Simulation summary

[B2GP-PLYP-D3(BJ)//ωB97X-D3(BJ)] gaseous tBuBr, name: tert-butyl bromide (remark: not checked against measurements): adiabatic IE to a weakly bound cationic complex of fragments = 9.45 eV, AEA to a weakly bound anionic complex of fragments = 0.61 eV
[GGA-PBEsol] AlN(10-10), with one NH2 on each top Al and one H on each top N, band of the rock of CH3 bonded to Si (the highest in wavenumber of 3 such; 3 modes per cell) at the reacting site after the step N-H* + SiMe3(NMe2) → N-SiMe3* + HNMe2, 0.9 nm² cell (remark: not checked against measurements; the product may have lower forms; rough, from few k-points): in-plane IR intensity per cell (x + y) = 360 km/mol
[rev-vdW-DF2] the reaction SiCl2F* → SiClF* + Cl* on Co/Si-terminated CoSi(100) (remark: this method missed its lab check; the top lies below the separated reactants or products): activation barrier relative to the adsorbed reactant = 0.15 eV
[r²SCAN] GaN (space group P63mc, No. 186), wurtzite, uniaxial strain perpendicular to the (10-10) plane, in-plane lattice parameters fixed (remark: on a k-mesh that may miss the band edges): calculated bandgap under a tensile strain of 15% = 0.92 eV, calculated bandgap under a tensile strain of 16.2% = 0.84 eV, calculated bandgap under a tensile strain of 18% = 0.76 eV, calculated bandgap under a tensile strain of 21% = 1.05 eV